compound  system  method  remark  static sublimation energy without vibrational contributions [kJ mol⁻¹]  molar sublimation enthalpy Δ_subH_m(298 K) [kJ mol⁻¹]  static sublimation energy (D4 dispersion term only) [kJ mol⁻¹]
AsI3 in the solid state  2 formula units per primitive cell of the R-3 molecular crystal  PBE0-D4//rev-vdW-DF2  the same calculation in rev-vdW-DF2 missed its lab check on differences between like compounds; the crystal's bond lengths may be wrong, to judge by measurements; the molecule's bonding changes as it leaves the crystal  103.2  98.4  106.9